[one-shot HSE06 on r2SCAN+rVV10 orbitals and geometries] T-phase (P42/nmc) Hf0.5Zr0.5O2 (112) film with 7 layers of metal ions and vacuum on both sides, indexed on a 3.6 × 3.6 × 5.2 Å cell, Hf and Zr in alternate planes, bare (remark: not checked against measurements): energy of the crystal that it was cut from relative to the bulk monoclinic (P21/c) phase = 125.9 meV per cation
[r2SCAN+rVV10] Pca2_1 HfO2 (011) slab in vacuum (8 cation layers), polar axis c, with 2 × (OH⁻ added on the positive face and H⁺ added on the negative face) per 37 Å² cell (remark: not checked against measurements): energy of the crystal that it was cut from relative to the bulk monoclinic (P21/c) phase = 44.8 meV per cation
[one-shot HSE06 on r2SCAN+rVV10 orbitals and geometries] c-ZrO2 (111) slab in vacuum (Fm-3m, 5 cation layers), with 4 H2O taken up on each face per 45 Å² cell (remark: not checked against measurements): energy of the crystal that it was cut from relative to the bulk monoclinic (P21/c) phase = 174.4 meV per cation